Calculated properties

formula; symmetry; functional; average distance between Hf and its 2 nearest neighbours [Å]
monoclinic Hf₂CoSb; P2₁/m; DFT-r2SCAN; 2.610